{"formula": "indium gallium aluminum arsenide InGa2AlAs4", "sg": "Pmm2", "xc": "DFT (PBEsol)", "formation energy per atom [eV/atom]": -0.30}
{"formula": "In4AlAs4Sb", "sg": "R3m", "xc": "LAK", "remark": "doubtful: it includes the strain energy of another functional's geometry", "formation energy per atom [eV/atom]": -0.41}
{"formula": "RbAgTiF6", "sg": "P312", "xc": "DFT (r2SCAN)", "formation energy per atom [eV/atom]": -3.04}
{"formula": "intermetallic NiCo2Ga3", "sg": "P4/mmm", "xc": "PET-OMat-S (machine-learned potential)", "formation energy per atom [eV/atom]": -0.29}
{"formula": "Cd2Zn2Se3Te", "sg": "Pm", "xc": "WC", "remark": "doubtful: it includes the strain energy of another functional's geometry", "formation energy per atom [eV/atom]": -0.53}
{"formula": "copper mercury gallium sulfide CuHg2GaS4", "sg": "I-4", "xc": "GAM", "formation energy per atom [eV/atom]": -0.23}
{"formula": "hafnium vanadium phosphide HfV3P2", "sg": "I4mm", "xc": "DFT (PBEsol)", "formation energy per atom [eV/atom]": -0.91}
{"formula": "cadmium titanium carbide CdTi2C", "sg": "R3m", "xc": "DFT (PBEsol)", "formation energy per atom [eV/atom]": -0.60}
{"formula": "AgRhS2", "sg": "R-3m", "xc": "RPA@r2SCAN", "formation energy per atom [eV/atom]": -0.46}
{"formula": "MgNiCu", "sg": "Imma", "xc": "DFT (PBEsol)", "formation energy per atom [eV/atom]": -0.16}
{"formula": "calcium palladium telluride CaPdTe", "sg": "P-6m2", "xc": "DFT (r2SCAN)", "formation energy per atom [eV/atom]": -1.18}
{"formula": "intermetallic Pt5Pd", "sg": "Cmmm", "xc": "r2SCAN+SOC", "remark": "doubtful: it includes the strain energy of another functional's geometry", "formation energy per atom [eV/atom]": -0.02}